Simulation summary

Compound	Symmetry	Method	Resistivity–mean free path product along the worst axis [×10⁻¹⁶ Ω m²]
Ti$_4$SiC$_2$Sb	P-6m2	r2SCAN meta-GGA	20.0
Rh$_5$VTi$_2$	Pbam	r2SCAN meta-GGA	20.9